Calculated properties

GGA-PBEsol gives Nb₆WC₂N₅ (space group P3m1, #156) (biaxially strained by +0.5% in the (0001) plane) a volume per atom of 10.8 Å³ per atom.
r2SCAN+rVV10+SOC predicts that Hf₄Se₃S₅ (space group P3m1, #156) (remark: doubtful: it includes the strain energy of another functional's geometry) has a ΔHf of -1.75 eV per atom.
GGA-PBEsol gives MgZnSnSe₄ (space group I4̄, #82) (under +1.5% shear between [001] and [100]) a me* of 0.16 m₀.
PET-OMAD-S (machine-learned potential) predicts that ScYN₂ (space group C2/m, #12) (remark: without LO-TO splitting) has a top zone-centre optical mode of 651 cm-1.
r²SCAN predicts that SnGe (space group P6₃mc, #186) has a DOS at the Fermi level of 0.009 states/eV per atom.
GGA-PBE predicts that Hf4CN3 (space group Cmmm) (-1% biaxial strain in the (001) plane) has a volume per atom of 11.8 Å³ per atom.
PET-OMat-S+D3(BJ) (machine-learned potential) predicts that dimercury sulfate (space group P2/c, #13) (biaxially strained by -1% in the (001) plane) has an E(ε) − E(0) of 0.540 meV/atom and a half-trace of the in-plane stress tensor (compression negative) of -0.493 GPa.
r²SCAN predicts that CaCN2 (space group R-3m) (-1% biaxial strain in the (0001) plane) has a mh* (harmonic average over directions) of 0.858 m₀, an E(ε) − E(0) of 1.007 meV/atom and a half-trace of the in-plane stress tensor (compression negative) of -1.146 GPa.
SevenNet-l3i5 (machine-learned potential) gives MnHg (space group Pm3̄m, #221) (at the lattice parameters of MnPd) (remark: without LO-TO splitting) a top zone-centre optical mode of 159 cm-1.
CHGNet 0.3.0 (machine-learned potential) predicts that BaFe2ZrO6 (space group R3) has a frequency of the lowest Γ-point optical mode (negative values denote imaginary frequencies) of 101.1 cm-1.
GGA-PBEsol gives half-Heusler LuNiBi (space group F-43m) a volume per atom of 20.9 Å³ per atom.
LDA gives manganese monotelluride (space group P6₃/mmc, #194) (biaxially strained by +2.4% in the (0001) plane) a total magnetic moment per atom of 0.93 μ_B/atom.
r2SCAN+rVV10 gives Cu₂InAlTe₄ (space group I4̄, #82) (remark: doubtful) a me* of 0.11 m₀.
MACE-MPA-0 (machine-learned potential) gives In₂ScAlO₆ (space group P4/mmm, #123) a bulk modulus B of 136 GPa.
LDA gives aluminum(III) oxide (space group R3m, #160) (biaxially strained by +0.75% in the (0001) plane) an E(ε) − E(0) of 1.700 meV/atom and a half-trace of the in-plane stress tensor (compression negative) of 4.265 GPa.
PBE+D3(BJ) gives Pt₂Re₂S₇Se (space group P3m1, #156) a ΔHf of -0.08 eV per atom.